Computed values

[DFT-HSE06] wurtzite AlN, Se-on-N substitution (SeN), most stable geometry for each charge state (remark: not checked against measurements): relaxation volume of the defect with charge 0 = 18.0 Å³, dE_f/dε for biaxial strain in the (001) plane, tension positive, q = 0 = -317 meV/%, strain derivative of the defect formation energy for uniaxial stress along [100] (tensile strain positive), charge state 0, minimum over defect orientations = -118 meV/%, strain derivative of the defect formation energy for uniaxial stress along [100] (tensile strain positive), charge state 0, maximum over defect orientations = -102 meV/%
[DFT-r2SCAN] face-centered cubic Al, Ag-vacancy complex (VAl–AgAl), lowest-energy structure on the migration pathway (remark: the same calculation in PBEsol missed its lab check): relaxation volume ΔV_rel = -2.9 Å³
[RPBE] WC-type TaN, P-on-Ta substitution (PTa) (remark: not checked against measurements): relaxation volume ΔV_rel = 0.5 Å³, local magnetic moment on the solute atom = 0.0 μ_B, defect-induced magnetic moment change ΔM = 0.0 μ_B, formation energy sensitivity to equibiaxial tensile strain in the (001) plane, ∂E_form/∂ε = -13 meV/%, dE_f/dε for uniaxial stress ∥ [100] (ε > 0 in tension, min. over orientations) = -13 meV/%, strain derivative of the defect formation energy for uniaxial stress along [100] (tensile strain positive), maximum over defect orientations = 0 meV/%
[DFT-HSE06] zinc-blende Si0.5Ge0.5, pair made of an interstitial H atom and an interstitial F atom (H_i–F_i), ordered alloy, lowest-energy configuration for each charge state (remark: not checked against measurements): relaxation volume of the defect with charge 0 = 17.4 Å³, dE_f/dε for biaxial strain in the (001) plane, tension positive, q = 0 = -119 meV/%, strain derivative of the defect formation energy for uniaxial stress along [110] (tensile strain positive), charge state 0, minimum over defect orientations = -68 meV/%, strain derivative of the defect formation energy for uniaxial stress along [110] (tensile strain positive), charge state 0, maximum over defect orientations = -47 meV/%
[DFT-PBEsol] BN in F-43m, interstitial Ru, in the lowest form on its migration path (remark: a rival form or path lies close; not checked against measurements): relaxation volume in charge state +1 with the Fermi level at the valence band maximum = 23.5 Å³, relaxation volume in charge state +1 with the Fermi level at the conduction band minimum = 24.0 Å³
[DD-r2SCAN] bixbyite Y2O3, Mn on Y's site, in its lowest form at each charge (remark: not checked against measurements): relaxation volume in charge state -1 with the Fermi level at the valence band maximum = -2.8 Å³, relaxation volume in charge state -1 with the Fermi level at the conduction band minimum = -7.5 Å³
[DFT-HSE06] ordered Hf0.5Zr0.5O2 in Pc, oxygen divacancy (VO–VO), ordered alloy, lowest-energy configuration for each charge state (remark: not checked against measurements): relaxation volume in charge state -2 with the Fermi level at the valence band maximum = -0.3 Å³, relaxation volume in charge state -2 with the Fermi level at the conduction band minimum = -3.8 Å³, strain derivative of the defect formation energy, dE_f/dε, for biaxial tension in the (001) plane, q = -2, E_F at the VBM = 49 meV/%, slope of defect formation energy vs. tensile strain, uniaxial stress along [100], charge -2, Fermi level at the valence band edge = 95 meV/%
[DD-r2SCAN] alpha-quartz SiO2 in P3221, Zr-on-Si substitution (ZrSi), most stable geometry for each charge state (remark: not checked against measurements): relaxation volume of the defect with charge 0 = 23.1 Å³, dE_f/dε for biaxial strain in the (001) plane, tension positive, q = 0 = -96 meV/%, strain derivative of the defect formation energy for uniaxial stress along [100] (tensile strain positive), charge state 0, minimum over defect orientations = -73 meV/%, strain derivative of the defect formation energy for uniaxial stress along [100] (tensile strain positive), charge state 0, maximum over defect orientations = 22 meV/%
[DFT-r2SCAN] wurtzite BeO in P63mc, N on O's site next to a vacancy of O, in the lowest form on its migration path (remark: a rival form or path lies close; not checked against measurements): relaxation volume in charge state +1 with the Fermi level at the valence band maximum = 6.7 Å³, relaxation volume in charge state +1 with the Fermi level at the conduction band minimum = 14.6 Å³
[DFT-r2SCAN] monoclinic HfO2, Cr-on-Hf substitution (CrHf), most stable geometry for each charge state (remark: not checked against measurements): relaxation volume in charge state -2 with the Fermi level at the valence band maximum = 4.5 Å³, relaxation volume in charge state -2 with the Fermi level at the conduction band minimum = 2.7 Å³
[DFT-r2SCAN] CoSi in P213, Al on Co's site: point-defect relaxation volume from a 216-site supercell calculation = 6.7 Å³, d_min(defect–Si) = 2.44 Å, net atomic charge of the Al defect atom from Bader analysis = 2.26 e
[DFT-r2SCAN] ZnSe in F-43m, Se vacancy at the coherent twin boundary on (111), ortho-twin, in the 0 charge state: relaxation volume at a bulk-like site far from the fault plane = -14.5 Å³